Simulation summary

Within LDA, NpHS in P-6m2 is found to have a 1/α at 30.4 nm (TDDFT) of 18.4 nm, a 1/α at 58.4 nm (TDDFT) of 16.1 nm, a TD-DFT reflectivity R at λ = 30.4 nm of 1.22 %, a TD-DFT reflectivity R at λ = 58.4 nm of 3.8 % and a ratio of the absorption depth at 30.4 nm to that at 58.4 nm of 1.1.
Within LDA, MnIr4 in I4/m is found to have a 1/α at 30.4 nm (TDDFT) of 14.8 nm, a 1/α at 58.4 nm (TDDFT) of 3.9 nm, a TD-DFT reflectivity R at λ = 30.4 nm of 2.1 % and a TD-DFT reflectivity R at λ = 58.4 nm of 29.4 %.
LiMgSCl in P4/nmm was studied in LDA, where its 1/α at 30.4 nm (TDDFT) equals 547.8 nm, its 1/α at 58.4 nm (TDDFT) equals 16.1 nm, its TD-DFT reflectivity R at λ = 30.4 nm equals 0.18 %, its TD-DFT reflectivity R at λ = 58.4 nm equals 7.8 % and its ratio of the absorption depth at 30.4 nm to that at 58.4 nm equals 34.0.
uranium nitride in R3̄m was studied in LDA, where its 1/α at 30.4 nm (TDDFT) equals 16.7 nm, its 1/α at 58.4 nm (TDDFT) equals 9.3 nm, its TD-DFT reflectivity R at λ = 30.4 nm equals 2.84 % and its TD-DFT reflectivity R at λ = 58.4 nm equals 6.3 %.
Within r²SCAN, 2H-SiC in P63mc is found to have a 1/α at 30.4 nm (TDDFT) of 50.5 nm, a 1/α at 58.4 nm (TDDFT) of 10.1 nm, a TD-DFT reflectivity R at λ = 30.4 nm of 0.78 % and a TD-DFT reflectivity R at λ = 58.4 nm of 40.9 %.
Within r²SCAN, K₄BeP₂ in R3̄m is found to have a 1/α at 30.4 nm (TDDFT) of 63.4 nm, a 1/α at 58.4 nm (TDDFT) of 22.3 nm, a TD-DFT reflectivity R at λ = 30.4 nm of 0.47 %, a TD-DFT reflectivity R at λ = 58.4 nm of 1.2 % and a ratio of the absorption depth at 30.4 nm to that at 58.4 nm of 2.8.
K2BeSiS4 in C2 was studied in LDA, where its 1/α at 30.4 nm (TDDFT) equals 94.8 nm, its 1/α at 58.4 nm (TDDFT) equals 17.2 nm, its TD-DFT reflectivity R at λ = 30.4 nm equals 0.39 %, its TD-DFT reflectivity R at λ = 58.4 nm equals 4.0 % and its ratio of the absorption depth at 30.4 nm to that at 58.4 nm equals 5.5.
KHCl2 in I4/mcm was studied in LDA, where its 1/α at 30.4 nm (TDDFT) equals 90.4 nm, its 1/α at 58.4 nm (TDDFT) equals 12.4 nm, its TD-DFT reflectivity R at λ = 30.4 nm equals 0.48 %, its TD-DFT reflectivity R at λ = 58.4 nm equals 4.7 % and its ratio of the absorption depth at 30.4 nm to that at 58.4 nm equals 7.3.
GdHS₂ in P2₁/m was studied in LDA, where its 1/α at 30.4 nm (TDDFT) equals 33.7 nm, its 1/α at 58.4 nm (TDDFT) equals 20.2 nm, its TD-DFT reflectivity R at λ = 30.4 nm equals 0.56 %, its TD-DFT reflectivity R at λ = 58.4 nm equals 4.5 % and its ratio of the absorption depth at 30.4 nm to that at 58.4 nm equals 1.7.
Within LDA, Re₃BeAlSi₄ in P4/nmm is found to have a 1/α at 30.4 nm (TDDFT) of 69.3 nm, a 1/α at 58.4 nm (TDDFT) of 10.9 nm, a TD-DFT reflectivity R at λ = 30.4 nm of 0.34 % and a TD-DFT reflectivity R at λ = 58.4 nm of 43.7 %.
Within r²SCAN, W₃Pt in P6₃/mmc is found to have a 1/α at 30.4 nm (TDDFT) of 13.8 nm, a 1/α at 58.4 nm (TDDFT) of 4.7 nm, a TD-DFT reflectivity R at λ = 30.4 nm of 0.76 % and a TD-DFT reflectivity R at λ = 58.4 nm of 38.5 %.
Within r²SCAN, LiCl in P63/mmc is found to have a 1/α at 30.4 nm (TDDFT) of 351.3 nm, a 1/α at 58.4 nm (TDDFT) of 12.1 nm, a TD-DFT reflectivity R at λ = 30.4 nm of 0.27 %, a TD-DFT reflectivity R at λ = 58.4 nm of 8.4 % and a ratio of the absorption depth at 30.4 nm to that at 58.4 nm of 29.1.
Within r²SCAN, TcIrPtBe in P4mm is found to have a 1/α at 30.4 nm (TDDFT) of 14.6 nm, a 1/α at 58.4 nm (TDDFT) of 4.5 nm, a TD-DFT reflectivity R at λ = 30.4 nm of 1.11 % and a TD-DFT reflectivity R at λ = 58.4 nm of 29.9 %.
hexagonal lanthanum chloride was studied in LDA, where its 1/α at 30.4 nm (TDDFT) equals 72.6 nm, its 1/α at 58.4 nm (TDDFT) equals 8.8 nm, its TD-DFT reflectivity R at λ = 30.4 nm equals 0.70 %, its TD-DFT reflectivity R at λ = 58.4 nm equals 7.3 % and its ratio of the absorption depth at 30.4 nm to that at 58.4 nm equals 8.2.
orthorhombic lead(II) chloride was studied in LDA, where its 1/α at 30.4 nm (TDDFT) equals 27.7 nm, its 1/α at 58.4 nm (TDDFT) equals 9.2 nm, its TD-DFT reflectivity R at λ = 30.4 nm equals 0.31 %, its TD-DFT reflectivity R at λ = 58.4 nm equals 9.2 % and its ratio of the absorption depth at 30.4 nm to that at 58.4 nm equals 3.0.
OsIrB2 in P-6m2 was studied in LDA, where its 1/α at 30.4 nm (TDDFT) equals 18.4 nm, its 1/α at 58.4 nm (TDDFT) equals 4.4 nm, its TD-DFT reflectivity R at λ = 30.4 nm equals 2.08 % and its TD-DFT reflectivity R at λ = 58.4 nm equals 42.1 %.